MgGa2HfO6 (R3) / r²SCAN-L / effective mass of electrons 0.39 m_0
RbAuBr4 (P21/c) / HSE06 / calculated energy band gap 2.62 eV
RhCu7 (Fm-3m), neutral H interstitial, 32-atom cell / HSE06 / D(E) averaged from about 0.4 eV below to about 0.4 eV above EF 0.267 states/eV per atom
Pt2I3Br2Cl (P1) / mBEEF (remark: doubtful: it includes the strain energy of another functional's geometry) / PtI2Br–PtBrCl2 mixing energy (C2/c endmembers as reference) -11.63 meV per atom
intermetallic Au2InSn3 (P-6m2), Al_Sn (site 4 of 4), 1 out of 18 / r2SCAN / a 4.354 Å / c lattice constant 18.06 Å / average distance from the dopant site to its 6 nearest neighbors 2.717 Å / atomic volume change ΔΩ/Ω0 -1.123 %
CaVAs2O8 (C2/m), (100) slab, 8.0 Å thick film / PBEsol / electron affinity (EA) 6.62 eV
β-Cr2N (P-31m), (10-10) slab, 12.3 Å thick film / HSE12s / calculated energy band gap 0.00 eV; vs expt.: bulk Cr2N (P-31m): band gap = 0 eV (metallic, no gap)
LaOs2GaCuC (P4mm) / r2SCAN / D(E) averaged from about 0.4 eV below to about 0.4 eV above EF 0.436 states/eV per atom / LaOs2Ga2C–LaOs2Cu2C mixing energy (P4/mmm endmembers as reference) -76.35 meV per atom
GaP (P42/mnm), (001) surface, 7.7 Å film / LDA (remark: doubtful: it includes the strain energy of another functional's geometry) / surface energy 0.87 J/m²; vs expt.: GaP (zinc-blende, F-43m): surface energy = 1.9 J/m² ((110) face)
cesium rubidium iridium oxide (CsRb2IrO4) (I-4m2) / HISS / calculated ε(lowest unoccupied) − ε(highest occupied) 2.358 eV / highest spin moment of any atom 0.852 Bohr magnetons
zirconium nitride (Zr6N) (C2/m), C_N, 1 out of 4 / optPBE-vdW (remark: doubtful: it includes the strain energy of another functional's geometry) / ΔE_sub 2.20 eV
Zr8N2O3 (C2/m), Bi substituting for Zr (next to 1 N and 3 O), 1 in 16 / r²SCAN+SOC / D(E) averaged from about 0.4 eV below to about 0.4 eV above EF 0.429 states/eV per atom